Calculations on gaseous ZrCl3 (name: zirconium trichloride) with PBE0-D3(BJ)//ωB97X-D3(BJ) (remark: not checked against measurements) yield an adiabatic ionization energy of 7.81 eV and a vertical electron affinity of 1.15 eV. Calculations on gaseous MnCl(CO)3 (name: tricarbonylchloromanganese) with PBE0-D3(BJ)//ωB97X-D3(BJ) (remark: not checked against measurements) yield an adiabatic ionization energy of 7.18 eV, a vertical electron affinity of 1.85 eV and an adiabatic electron affinity of 2.16 eV. Calculations on gaseous MoCp2Br (name: bromobis(cyclopentadienyl)molybdenum) with B2GP-PLYP-D3(BJ)//ωB97X-D3(BJ) (remark: not checked against measurements; a ground state's spin is unsure) yield an adiabatic ionization energy of 6.08 eV. Calculations on gaseous AlH(nPr) (name: hydrido(propyl)aluminium) with PBE0-D3(BJ)//ωB97X-D3(BJ) yield an adiabatic ionization energy of 6.27 eV. With B2GP-PLYP-D3(BJ)//ωB97X-D3(BJ), we obtain for gaseous SF4 (name: sulfur tetrafluoride) an adiabatic ionization energy of 11.72 eV and an adiabatic electron affinity of 1.67 eV. Calculations on gaseous BBr3(SMe2) (name: tribromo(dimethyl sulfide)boron) with B2GP-PLYP-D3(BJ)//ωB97X-D3(BJ) (remark: not checked against measurements; DFT may falsely share the charge between the ion's pieces) yield an adiabatic ionization energy (the cation is in loosely held pieces) of 8.89 eV. Calculations on gaseous borazine with r2SCAN-D4//ωB97X-D3(BJ) yield an adiabatic ionization energy of 9.73 eV. Calculations on gaseous AlCl3(C2H4) (name: trichloro(ethylene)aluminium) with PBE0-D3(BJ)//ωB97X-D3(BJ) (remark: not checked against measurements; DFT may falsely share the charge between the ion's pieces) yield an adiabatic ionization energy (the cation is in loosely held pieces) of 9.95 eV.